formula	symmetry	system	theory	remark	ωE (stiffest axis, all other atoms clamped) [1/cm]	single-atom vibrational frequency along the axis of intermediate stiffness with all other atoms frozen [1/cm]	lowest principal Einstein frequency of the atom with the rest of the lattice held fixed [1/cm]
diamond cubic Si	Fd-3m	B(Si)–Al(Si), charge -1, C3v symmetry, atom: the defect's B, with 3 Si and 1 Al as neighbours	r²SCAN	a nearby empty level may soften the modes too much	593	580	446
hafnon (HfSiO4)	-	Si(Hf), charge 0, Cs symmetry, atom: the defect's Si, with 5 O and 1 Si as neighbours	r²SCAN	the structure may be metastable in r2SCAN	500	472	403
wurtzite BeO	P63mc	B on Be's site next to a vacancy of Be, charge +1, C1 symmetry, atom: the defect's B, with 4 O as neighbours	r²SCAN	-	943	791	758
β-Si3N4	P63/m	C(Si), charge -2, C1 symmetry, atom: the defect's C, with 3 N and 1 Si as neighbours	r²SCAN	the defect has a further local mode, which wasn't calculated	842	725	684